Calculated properties

At the DFT (r2SCAN) level, Pd5SiSb [P4/mmm, no. 123] shows an electric field gradient Vzz at Si of -0.09 ×10²¹ V/m², an EFG asymmetry parameter η at the Si site of 0.00, an electric field gradient Vzz at Sb of 5.01 ×10²¹ V/m², an EFG asymmetry parameter η at the Sb site of 0.00, a modulus of the antimony nuclear quadrupole coupling e²Qq/h of 65.7 MHz and a position of the highest-frequency peak in the antimony NQR spectrum of 19.7 MHz.
According to DFT (r2SCAN), La2YZnS5 [Cmc21, no. 36] has an incompressibility of 74 GPa.
According to r2SCAN+rVV10, Ba2InTiSe5 [Cmc21] has a dNN(Ti–Se) of 2.47 angstrom, a dNN(In–Se) of 2.52 angstrom and a dNN(Ba–Se) of 3.21 angstrom.
At the DFT (r2SCAN) level, Ba4Pt2Au [I-42d, no. 122] shows an ε2^inter(0.5 eV) of 31, an ε2^inter(0.75 eV) of 30, an ε2^inter(1 eV) of 23, an ε2^inter(1.25 eV) of 22, an ε2^inter(1.5 eV) of 17 and an ε2^inter(2 eV) of 5.7.
At the DFT (r2SCAN) level, Mn3Rh [Immm, no. 71] shows a mean Bader charge on manganese atoms of 0.40 e and a mean Bader charge on rhodium atoms of -1.21 e.
According to r2SCAN+rVV10, UB2O6 (uranyl metaborate) [C2/c, no. 15] has an average Bader volume per U atom of 14.6 Å3, an average Bader volume per B atom of 1.4 Å3 and an average Bader volume per O atom of 15.7 Å3.
According to r2SCAN+rVV10, AgPd2Br6 [C2/c, no. 15] has an electric field gradient Vzz at Ag of 6.39 ×10²¹ V/m² and an EFG asymmetry parameter η at the Ag site of 0.09.
At the DFT (r2SCAN) level, YScPd4Zn2 [R-3m, no. 166] shows an atomic volume of 17.0 Å^3/atom.
According to hybrid DFT (HSE06), Cs2Ca2BiSb [P4mm, no. 99] has a theoretical smallest direct gap of 2.08 eV, a theoretical electronic band gap Eg with SOC included of 1.58 eV and a theoretical lowest direct energy gap with spin–orbit effects of 1.63 eV.
According to DFT (r2SCAN), CaAg2 [Imma] has an electronic DOS at the Fermi energy of 0.36 per eV per atom.
According to DFT (r2SCAN), CaMg5Sn2 [Immm, no. 71] has an average interband ε₂ between 800 and 2500 nm of 22.
According to DFT (r2SCAN), PtAlGe [F-43m, no. 216] has a mean Bader charge on platinum atoms of -2.37 e, a mean Bader charge on aluminum atoms of 2.07 e and a mean Bader charge on germanium atoms of 0.30 e.
At the DFT (r2SCAN) level, Ba3Pd2Au3 [Cmcm, no. 63] shows a resistivity × MFP, worst axis of 67.2 ×10⁻¹⁶ Ω m².
At the DFT (r2SCAN) level, La2PdGa7 [P-4m2, no. 115] shows a bare plasma frequency ωpl of 3.48 eV, a √⟨v_F²⟩ of 5.11 ×10⁵ m/s, a bulk resistivity × electron mean free path of 22.3 ×10⁻¹⁶ Ω m², a minimum plasma frequency of 2.49 eV, a maximum Drude plasma frequency of 3.88 eV and an electrical resistivity times electron mean free path (ρ·λ) for transport along the best axis of 18.2 ×10⁻¹⁶ Ω m².
According to r2SCAN+rVV10, SbAsSe3 [P21/m, no. 11] has an incompressibility of 24 GPa.
According to DFT (r2SCAN), ScCo2NiC [P4/mmm] has a 400–700 nm absorption cross section per volume of a sphere in water in the small-particle limit of 13 μm²/μm³ and a 700–1350 nm absorption cross section per volume of a sphere in water in the small-particle limit of 5.3 μm²/μm³.